We ran DFT-HSE06 on tetragonal zirconium oxysulfide (P4/nmm) (-1.2% biaxial strain parallel to (110)) and found that its theoretical direct gap E$_{g}$,dir is 1.644 eV. We ran PBE0@PBE on tetragonal Ga$_{2}$AlP$_{2}$As (I-4m2) and found that its theoretical direct gap E$_{g}$,dir is 2.843 eV. We ran DFT-PBEsol on a 2D form of GeBi$_{2}$Te$_{4}$ and found that its theoretical direct gap E$_{g}$,dir is 0.674 eV. We ran SCAN on shandite-type Co$_{3}$InSnS$_{2}$ and found that its theoretical direct gap E$_{g}$,dir is 0.649 eV. When Sc2GaAlSe6 (R3) is calculated with r2SCAN0, the theoretical direct gap E$_{g}$,dir is 3.101 eV. When ilmenite-type magnesium metasilicate is calculated with HSE06@PBE, the theoretical direct gap E$_{g}$,dir is 8.227 eV. In the lab, MgSiO3 (enstatite, Pbca) shows a band gap of 8.8 eV (300 K, normal-incidence specular reflectance). When trigonal Ge$_{2}$As$_{2}$Te$_{5}$ (P-3m1) is calculated with HSE06@PBE, the theoretical direct gap E$_{g}$,dir is 0.618 eV. When trigonal Mg$_{4}$As$_{2}$O$_{9}$ (P-3c1) (-1.2% biaxial strain parallel to (0001)) is calculated with HSE06+D3(BJ), the theoretical direct gap E$_{g}$,dir is 5.075 eV.